First-principles data

Calculations on bcc V (-0.75% biaxial strain in the (110) plane) with optB88-vdW yield a DOS near E_F (about ±0.2 eV) of 1.817 states/eV per atom, a Fermi velocity averaged over the Fermi surface of 3.923 10⁵ m/s, an elastic strain energy of 0.482 meV per atom and a ⟨σ_∥⟩ (tension positive) of -0.933 GPa. With DFT (PBEsol), we obtain for MoSiC2 (P-4m2) a DOS near E_F (about ±0.2 eV) of 0.540 states/eV per atom. Calculations on CuWAl6 (P4/mmm) (on the lattice of TiWAl6) with r2SCAN meta-GGA yield a DOS near E_F (about ±0.2 eV) of 0.508 states/eV per atom. With rev-vdW-DF2, we obtain for AgCd (Pm-3m) (-2.4% uniaxial strain along [111]) a DOS near E_F (about ±0.2 eV) of 0.246 states/eV per atom and a Fermi velocity averaged over the Fermi surface of 15.58 10⁵ m/s. Calculations on VB2 (R-3m) with DFT (PBEsol) yield a DOS near E_F (about ±0.2 eV) of 0.197 states/eV per atom, an in-plane Drude plasma frequency of 1.723 eV, a bulk resistivity × MFP, directional mean of 48.69 10⁻¹⁶ Ω m² and a resistivity–mean free path product in the basal plane of 48.18 10⁻¹⁶ Ω m². With DFT (PBEsol), we obtain for TiS (P-6m2) (remark: doubtful) a DOS near E_F (about ±0.2 eV) of 0.189 states/eV per atom. With DFT (PBE), we obtain for TiNb2 (P-3m1) a DOS near E_F (about ±0.2 eV) of 1.476 states/eV per atom and a Fermi velocity averaged over the Fermi surface of 2.720 10⁵ m/s. With DFT (PBEsol), we obtain for B2 TiRu (-0.5% biaxial strain in the (001) plane) a DOS near E_F (about ±0.2 eV) of 0.268 states/eV per atom, a Fermi velocity averaged over the Fermi surface of 6.698 10⁵ m/s, an isotropically averaged Drude plasma energy of 5.030 eV, an in-plane Drude plasma frequency of 5.063 eV, a Drude plasma energy ħω_p along the c axis of 4.963 eV and a bulk resistivity × MFP, directional mean of 14.27 10⁻¹⁶ Ω m². Calculations on Ag (+1.5% biaxial strain in the (001) plane, other dimensions held) with r2SCAN meta-GGA yield a DOS near E_F (about ±0.2 eV) of 0.263 states/eV per atom, a Fermi velocity averaged over the Fermi surface of 14.57 10⁵ m/s, an isotropically averaged Drude plasma energy of 9.222 eV, an in-plane Drude plasma frequency of 9.221 eV, a Drude plasma energy ħω_p along the c axis of 9.225 eV and a bulk resistivity × MFP, directional mean of 8.630 10⁻¹⁶ Ω m². When unstrained Ag (Fm-3m) is measured, the plasma energy is 9.17 eV (Drude fit to measured dielectric function), the plasma energy is 9.2 eV (Drude plasma energy) and the plasma energy is 9.2 eV (Drude fit with constant interband permittivity). Calculations on AlB2-type MgB2 (P6/mmm) with WC yield a DOS near E_F (about ±0.2 eV) of 0.236 states/eV per atom and a Fermi velocity averaged over the Fermi surface of 8.339 10⁵ m/s. Calculations on SnS (P42/mmc) with DFT (PBE) yield a DOS near E_F (about ±0.2 eV) of 0.527 states/eV per atom and a Fermi velocity averaged over the Fermi surface of 4.645 10⁵ m/s. Calculations on D022 NbAl3 with DFT (PBEsol) yield a DOS near E_F (about ±0.2 eV) of 0.133 states/eV per atom, a Voigt–Reuss–Hill shear modulus of 110.8 GPa, a Young's modulus (Voigt–Reuss–Hill average) of 260.5 GPa, a second-order elastic constant C11 of 258.4 GPa, a second-order elastic constant C12 of 101.2 GPa and a second-order elastic constant C13 of 50.42 GPa. Calculations on NiRhAl2 (P4/mmm) with DFT-LDA yield a DOS near E_F (about ±0.2 eV) of 0.397 states/eV per atom, a Fermi velocity averaged over the Fermi surface of 4.976 10⁵ m/s, a Voigt–Reuss–Hill shear modulus of 96.02 GPa, a Young's modulus (Voigt–Reuss–Hill average) of 249.8 GPa, a second-order elastic constant C11 of 297.1 GPa and a second-order elastic constant C12 of 157.0 GPa. With optB86b-vdW, we obtain for 4H-Au (P63/mmc) a DOS near E_F (about ±0.2 eV) of 0.295 states/eV per atom and a Fermi velocity averaged over the Fermi surface of 13.04 10⁵ m/s. Calculations on ZrSi2 (Fddd) (on the lattice of TiSi2) with DFT (PBE) yield a DOS near E_F (about ±0.2 eV) of 0.310 states/eV per atom. With DFT (PBEsol), we obtain for antiperovskite Lu3InN a DOS near E_F (about ±0.2 eV) of 0.368 states/eV per atom, a Voigt–Reuss–Hill shear modulus of 78.44 GPa, a Young's modulus (Voigt–Reuss–Hill average) of 188.0 GPa, a second-order elastic constant C11 of 218.1 GPa, a second-order elastic constant C12 of 46.76 GPa and a second-order elastic constant C44 of 73.95 GPa.